| Formula | Symmetry | System | lab value | Method | Remark | Result |
|---|---|---|---|---|---|---|
| K2TlGaF6 | R-3 | - | - | HSE06 | - | calculated widest gap near the Fermi level 6.016 eV; calculated gap between filled and empty levels 6.016 eV |
| tetragonal CaWO<sub>4</sub> | - | Mn<sub>Ca</sub>, x_Mn = 12.5% | - | r2SCAN+rVV10 | - | calculated widest gap near the Fermi level 4.028 eV; calculated gap between filled and empty levels 4.028 eV |
| Li<sub>2</sub>Nb<sub>2</sub>Se<sub>3</sub>S | P3m1 | - | - | rev-vdW-DF2 | - | calculated widest gap near the Fermi level 0.597 eV; calculated gap between filled and empty levels 0.597 eV |
| pseudobrookite MgTi<sub>2</sub>O<sub>5</sub> | - | Ta<sub>Ti</sub>, 1-in-12 replacement | undoped MgTi2O5 (pseudobrookite, Cmcm): band gap 3.4 eV | HSE06 | doubtful: a hybrid seldom loses a moment, so this one has probably kept a false state from its start | calculated widest gap near the Fermi level 4.442 eV; calculated gap between filled and empty levels 0.000 eV; net spin moment of the cell 0.000 μB; largest spin moment on one atom 0.000 μB |
| sinoite (Si<sub>2</sub>N<sub>2</sub>O) | - | Sb<sub>O</sub>, x_Sb = 25% | - | GW (G0W0 from r2SCAN) | - | calculated widest gap near the Fermi level 2.363 eV; calculated gap between filled and empty levels 1.954 eV |
| Cs2CaCl2I2 | I4/mmm | Se substituting for I, 1 in 10 | - | r2SCAN | - | calculated widest gap near the Fermi level 4.115 eV; calculated gap between filled and empty levels 0.000 eV |
| barium copper selenide (BaCu<sub>4</sub>Se<sub>3</sub>) | Cmcm | V<sub>Ba</sub>[0], 32-atom host supercell | - | HSE06 | - | calculated widest gap near the Fermi level 0.968 eV; calculated gap between filled and empty levels 0.000 eV |
| Pb<sub>6</sub>SSe<sub>3</sub>Te<sub>2</sub> | Pmm2 | Sn<sub>Pb</sub> (site 2 of 6), 1-in-12 replacement | - | DSH | - | calculated widest gap near the Fermi level 0.543 eV; calculated gap between filled and empty levels 0.543 eV |